{"formula": "Sc3SbO7", "sg": "#63", "xc": "DFT-HSE06", "calculated least direct gap [eV]": 5.25, "calculated band gap with spin-orbit coupling [eV]": 5.15, "calculated least direct gap with spin-orbit coupling [eV]": 5.25}
{"formula": "Bi2CuSbSe5", "sg": "Cmc21", "xc": "r²SCAN+rVV10", "calculated least direct gap [eV]": 0.43, "calculated band gap with spin-orbit coupling [eV]": 0.13}